Computed values

Cu2HgSiS2Te2 (space group Fmm2, no. 42) / r2SCAN / energy of formation: -0.28 eV per atom
IrPd2NiSi4 (space group Pm, no. 6) / optB88-vdW (remark: doubtful: it includes the strain energy of another functional's geometry) / energy of formation: -0.46 eV per atom
TaPt4Se8Te2 (space group P3m1, no. 156) / LDA (remark: doubtful: it includes the strain energy of another functional's geometry) / energy of formation: -0.36 eV per atom
indium telluride chloride (space group C2/m, no. 12) / rev-vdW-DF2 / energy of formation: -0.67 eV per atom
Ta3Bi4 (space group I4/mmm, no. 139) / MACE-MPA-0 (machine-learned potential) / energy of formation: 0.18 eV per atom
CuAgSi4P6 (space group Cm, no. 8) / SevenNet-0 (machine-learned potential) / energy of formation: -0.15 eV per atom
Mn2N (space group Pbcn), spins ferromagnetic / optB88-vdW (remark: doubtful: it includes the strain energy of another functional's geometry) / energy of formation: -0.39 eV per atom
TiCo6Pt5 (space group Cmmm, no. 65) / r2SCAN+rVV10 (remark: doubtful) / energy of formation: -0.23 eV per atom
anatase titania / r2SCAN / energy of formation: -3.37 eV per atom [expt.: formation enthalpy -939.7 kJ/mol (anatase, 298 K)]
Ga2Al2P3Sb (space group R3m) / MS-B86bl / energy of formation: -0.36 eV per atom
Pd12Ag3Sn (space group P4/mmm) / r2SCAN / energy of formation: -0.14 eV per atom
Ir2SnB2 (space group I4/mmm, no. 139) / PBEsol / energy of formation: -0.11 eV per atom